When BiSb₃Se₂Te₄ (space group Cm) is calculated with r2SCAN+D3(BJ), the formation energy per atom is -0.24 eV per atom.